Cs2AgAsCl6 (P4/mmm) | PET-MAD-S 1.6 (machine-learned potential) | frequency of the lowest Γ-point optical mode (negative values denote imaginary frequencies) -149.3 cm-1
MoWSe₃Te (No. 156) | PBE+D3(BJ) | frequency of the lowest Γ-point optical mode (negative values denote imaginary frequencies) 29.48 cm-1
NbTaC₂ (No. 166) | PET-OMat-S (machine-learned potential) | frequency of the lowest Γ-point optical mode (negative values denote imaginary frequencies) 92.91 cm-1
B₄P₃N (No. 215) | PBE+D3 | frequency of the lowest Γ-point optical mode (negative values denote imaginary frequencies) 335.6 cm-1
orthorhombic SrH₂, under biaxial strain of -3.6% in the (001) plane | GGA-PBE | frequency of the lowest Γ-point optical mode (negative values denote imaginary frequencies) 78.23 cm-1 | average high-frequency dielectric constant 4.162 | direction-averaged n(0) 2.040
MoW₂S₉ (No. 65) | PET-MAD-S 1.6 (machine-learned potential) | frequency of the lowest Γ-point optical mode (negative values denote imaginary frequencies) -120.6 cm-1
CuSbOSe (No. 160) | WC | frequency of the lowest Γ-point optical mode (negative values denote imaginary frequencies) 41.58 cm-1
AcBr3 (P63/m) | r²SCAN | frequency of the lowest Γ-point optical mode (negative values denote imaginary frequencies) 57.17 cm-1 | average high-frequency dielectric constant 3.683 | direction-averaged n(0) 1.919 | Δn (n_e − n_o) 0.072
RbI, 2D form | GGA-PBEsol | frequency of the lowest Γ-point optical mode (negative values denote imaginary frequencies) 19.60 cm-1
MgB₂Br₈ (No. 164) | PET-OMat-S+D3(BJ) (machine-learned potential) | frequency of the lowest Γ-point optical mode (negative values denote imaginary frequencies) -49.67 cm-1
RuVO₃ (No. 155) | SevenNet-l3i5 (machine-learned potential) (remark: doubtful: it relaxed to a cell whose proportions differ from the given one's by over 8%) | frequency of the lowest Γ-point optical mode (negative values denote imaginary frequencies) 69.11 cm-1
FeBi₂LuO₆ (No. 146) | PET-OMat-S (machine-learned potential) | frequency of the lowest Γ-point optical mode (negative values denote imaginary frequencies) 74.77 cm-1